Simulation summary

compound, system, method, remark, result
cubic Sc2O3, "defect pair of a fluorine-on-oxygen substitution and a fluorine-on-oxygen substitution, charge -2, atom: F with 3 Sc at 2.13 to 2.19 Å, 1 F at 2.38 Å and 3 O at 2.40 to 2.74 Å, part of the defect", HSE06 ΔSCF on r2SCAN geometries, "such values missed their lab check, which had only other elements", ΔEB(F 1s) relative to F_O (q = +1) -2.58 eV
(-111) face of monoclinic-phase HfO2 hydroxylated to 2.3 terminal and 2.3 bridging OH nm⁻² with 2.3 coadsorbed H2O nm⁻², "F atom (in C5HF6O2; bonded to C; one of 6 alike) of reacted hexafluoroacetylacetone (enol) (split into C5HF6O2 (on Hf) and H (on O)), coverage 0.76 per nm²", r2SCAN ΔSCF on r2SCAN+rVV10 geometries, not checked against measurements; other products may be lower, "core-level F 1s binding-energy shift relative to F bonded to C in gaseous Hhfac, a mean over 6 such atoms -1.15 eV; initial-state part of the F 1s shift (relative to F bonded to C in gaseous Hhfac, a mean over 6 such atoms) -0.36 eV; final-state (screening) part of the F 1s shift (relative to F bonded to C in gaseous Hhfac, a mean over 6 such atoms) -0.79 eV"
clean In0.5Ga0.5As(110), "F atom (bonded to As of the surface) of reacted SF6 (split into F3S (with no bond to the surface), F (on In), F (on As) and F (on Ga)), coverage 0.69 per nm²", HSE06 ΔSCF on r2SCAN+rVV10 geometries, not checked against measurements; the alloy is an ordered stand-in; other products may be lower, F 1s core-level shift (CLS) from the line of F bound to S in gas-phase SF6 -5.65 eV
β-Si3N4(0001) with 6.0 NH2 and 6.0 NH per nm², "F atom (in C5HF6O2, which has no bond to the surface; bonded to C; one of 6 alike) of reacted hexafluoroacetylacetone (enol) (split into C5HF6O2 (with no bond to the surface) and H (on N)), coverage 0.67 per nm²", r2SCAN ΔSCF on r2SCAN+rVV10 geometries, not checked against measurements; other products may be lower, "core-level F 1s binding-energy shift relative to F bonded to C in gaseous Hhfac, a mean over 6 such atoms -2.47 eV; initial-state part of the F 1s shift (relative to F bonded to C in gaseous Hhfac, a mean over 6 such atoms) -1.74 eV; final-state (screening) part of the F 1s shift (relative to F bonded to C in gaseous Hhfac, a mean over 6 such atoms) -0.73 eV"